Computed values

Compound & Space group & Method & Remark & Result \\
\hline
ScGe2SbS5 & Cm & GGA-PBEsol & - & direction-averaged hole mass m$_{h}$ (harmonic mean) 0.184 mₑ \\
SrCaMgAsP & #36 & r²SCAN & - & direction-averaged hole mass m$_{h}$ (harmonic mean) 0.400 mₑ; largest normal-mode wavenumber at the simulation cell's Brillouin-zone center 310.9 1/cm; formation energy referenced to the Cmc21 phases of SrCaMgP$_{2}$ and SrCaMgAs$_{2}$ 1.813 meV atom⁻¹ \\
TaAlF$_{6}$ & #225 & WC & - & direction-averaged hole mass m$_{h}$ (harmonic mean) 0.949 mₑ \\
ordered LiBa$_{0.5}$Sr$_{0.5}$P & #164 & N12 & - & direction-averaged hole mass m$_{h}$ (harmonic mean) 0.250 mₑ; G$_{Hill}$ 33.70 GPa; E$_{VRH}$ 80.56 GPa; elastic constant C$_{11}$ 97.18 GPa; elastic constant C$_{12}$ 18.41 GPa \\
ordered Mg$_{0.2}$Cd$_{0.8}$Te & #119 & WC & - & direction-averaged hole mass m$_{h}$ (harmonic mean) 0.203 mₑ \\
Mg4CdZnSe6 & P2/m & GGA-PBEsol & - & direction-averaged hole mass m$_{h}$ (harmonic mean) 0.758 mₑ; G$_{Hill}$ 39.10 GPa; E$_{VRH}$ 98.45 GPa; VRH Poisson's ratio 0.259; speed of sound (longitudinal, polycrystalline) 4.854 km s⁻¹ \\
Al$_{4}$GaInN$_{6}$ & Cm & vdW-DF3-opt2 & doubtful & direction-averaged hole mass m$_{h}$ (harmonic mean) 0.859 mₑ \\
LiCuZnSnS2Se2 & P1 & r²SCAN & - & direction-averaged hole mass m$_{h}$ (harmonic mean) 0.502 mₑ; largest normal-mode wavenumber at the simulation cell's Brillouin-zone center 398.4 1/cm; formation energy referenced to the C2 phases of Cu$_{2}$ZnSnS$_{2}$Se$_{2}$ and Li$_{2}$ZnSnS$_{2}$Se$_{2}$ 1.907 meV atom⁻¹ \\